Calculated properties

clean α-Al$_2$O$_3$(0001), surface Al atom (bonded to 3 O, and to As of the adsorbate; 0.2 Å above the adsorbate-free surface's top heavy atom) beside intact adsorbed AsH3, areal coverage of 0.73 per square nanometer by HSE06 ΔSCF on r²SCAN+rVV10 geometries (remark: its lab check passed, but had no case like this) -> Al 2p3/2 binding energy shift relative to the substrate peak -0.14 eV
AlN(10$\bar{1}$0) with one OH on each surface Al atom and one H on each surface N atom, surface Al atom (bonded to 4 N; 2.6 Å below the surface's top heavy atom; one of 6 alike) by r²SCAN ΔSCF on r²SCAN+rVV10 geometries (remark: its lab check passed, but had no case like this; the surface is metastable, as it has a lower form) -> Al 2p3/2 binding energy shift relative to the substrate peak 0.19 eV, initial-state contribution to the Al 2p3/2 core-level shift relative to the substrate peak -0.04 eV, final-state contribution to the Al 2p3/2 core-level shift relative to the substrate peak 0.23 eV
bare, unpassivated (110) NiAl, surface Al atom (bonded to 6 Ni and 4 Al, and to N of the adsorbate; 0.1 Å above the adsorbate-free surface's top heavy atom; one of 2 alike) beside intact adsorbed NH, areal coverage of 1.08 per square nanometer by r²SCAN ΔSCF on r²SCAN+rVV10 geometries (remark: its lab check passed, but had no case like this) -> Al 2p3/2 binding energy shift relative to the substrate peak 0.17 eV, initial-state contribution to the Al 2p3/2 core-level shift relative to the substrate peak 0.21 eV, final-state contribution to the Al 2p3/2 core-level shift relative to the substrate peak -0.04 eV
bare, unpassivated (110) RuAl, surface Al atom (bonded to 6 Ru and 2 Al, and to N and Ta of the adsorbate; 0.2 Å above the adsorbate-free surface's top heavy atom) beside reacted Ta(NMe2)5 (split into C8H24N4Ta (on Al and Ru), C2H5N (on Al and Ru) and H (on Ru)), areal coverage of 1.00 per square nanometer by RPBE ΔSCF on r²SCAN+rVV10 geometries (remark: its lab check passed, but had no case like this; other products may be lower) -> Al 2p3/2 binding energy shift relative to the substrate peak 0.90 eV
α-cristobalite SiO$_2$(101) surface with 4.9 single silanol groups per nm², Al atom (bonded to 2 C and Cl, and to O of the surface) of intact adsorbed AlMe2Cl, areal coverage of 0.61 per square nanometer by r²SCAN ΔSCF on r²SCAN+rVV10 geometries (remark: not checked against measurements) -> ΔE$_B$(Al 2p3/2) relative to gaseous Me2AlCl (reference Al bound to 2 C and Cl) -1.21 eV, initial-state part of the Al 2p3/2 shift (relative to Al bonded to 2 C and Cl in gaseous AlMe2Cl) -0.42 eV, final-state (screening) part of the Al 2p3/2 shift (relative to Al bonded to 2 C and Cl in gaseous AlMe2Cl) -0.79 eV
NH$_2$/NH-terminated β-Si$_3$N$_4$(0001) with 6.0 NH$_2$ nm⁻² and 6.0 NH nm⁻², Al atom (bonded to H and 2 C, and to N of the surface) of intact adsorbed AlHMe2, areal coverage of 0.67 per square nanometer by r²SCAN ΔSCF on r²SCAN+rVV10 geometries (remark: not checked against measurements) -> core-level Al 2p3/2 binding-energy shift (relative to Al bonded to H and 2 C in gaseous AlHMe2) -3.49 eV, initial-state part of the Al 2p3/2 shift (relative to Al bonded to H and 2 C in gaseous AlHMe2) -2.09 eV, final-state (screening) part of the Al 2p3/2 shift (relative to Al bonded to H and 2 C in gaseous AlHMe2) -1.40 eV
F-terminated Si(100)-(2×1) (one F per dimer atom), Al atom (in C5H13AlO; bonded to 2 C and O, and to F of the surface) of reacted AlMe2(OiPr) (turned into C5H13AlFO (with F from the slab, on Si)), areal coverage of 0.85 per square nanometer by HSE06 ΔSCF on r²SCAN+rVV10 geometries (remark: not checked against measurements; other products may be lower) -> Al 2p3/2 XPS chemical shift with respect to Al bound to O and 2 C in gas-phase dimethylaluminium isopropoxide -0.25 eV
amorphous InGaZnO$_4$ with a surface OH density of 6.9 nm⁻², Al atom (bonded to 3 C, and to O of the surface) of intact adsorbed AlEt3, areal coverage of 0.86 per square nanometer by HSE06 ΔSCF on r²SCAN+rVV10 geometries (remark: not checked against measurements; one small patch, and a learned potential made the glass; the surface is metastable, as it has a lower form; at best metastable, as a reacted form is lower) -> ΔE$_B$(Al 2p3/2) vs. gas-phase Al(C2H5)3 (Al bonded to 3 C) -2.15 eV